Simulation summary

We ran HSE06 on rhombohedral BiNaTe₂Zr₂ (R-3m, #166) (at 4.5 GPa) and found that its cell volume per atom is 25.7 A^3/atom.
We ran HISS on hexagonal Al₅Ru (P-62m, #189) and found that its B0 is 140 GPa.
We ran PBEsol on tetragonal InRhZn₂ (I-4m2, #119) and found that its calculated E_gap is 0.00 eV.
When tetragonal MgSi₃Sr (I-4m2, #119) is calculated with BEEF-vdW, the E_f is -0.11 eV/atom.
We ran r2SCAN on tetragonal BiNi₆V (P4/mmm, #123) (under biaxial strain of -3% in the (001) plane) and found that its lattice parameter a is 3.549 Å, its c lattice constant is 7.590 Å, its ρ is 10.63 g/cm3, its average nearest-neighbor distance ⟨dNN⟩ is 2.469 Å, its smallest first-neighbour distance of bismuth is 2.510 Å and its longest Bi–neighbour distance in the first coordination sphere is 2.748 Å.
We ran HSE06+D3 on rhombohedral F (R-3m, #166) (at 2 GPa) (remark: doubtful: two programs disagree under rVV10) and found that its calculated direct band gap is 5.742 eV.
We ran r2SCAN on Ti2Cu3Ag (P-6m2) and found that its cell volume per atom is 14.0 A^3/atom.
When tetragonal AlGeRu₄Zn₂ (P4/mmm, #123) is calculated with SevenNet-l3i5 (machine-learned potential), the B0 is 184 GPa.